First-principles data

crystal & functional & remark & log10 of an upper bound on the high-pressure rate constant in s⁻¹ (200 °C) & log10 of an upper bound on the high-pressure rate constant in s⁻¹ (300 °C) & log10 of an upper bound on the high-pressure rate constant in s⁻¹ (400 °C) \\
\hline
the gas-phase reaction WCl2(NH2)4 → WCl(NH2)4 + Cl & a collision-limit estimate on ωB97M-V//PBE0-D3(BJ) & not checked against measurements & -6.7 & -2.5 & 0.5 \\